First-principles data

1. alpha-quartz GeO<sub>2</sub> in P3<sub>1</sub>21, no. 152, Al<sub>Ge</sub>-Al<sub>Ge</sub> associate, charge -1, spin 1/2, about C1 symmetry, nucleus: Ge with 4 O at 1.70 to 1.75 Å, 4.35 Å from the atom with the most spin: PBEsol on HSE06 geometries e²qQ/h of ⁷³Ge 26.0 MHz, spin density integrated over the atom's Voronoi cell 0.000 electrons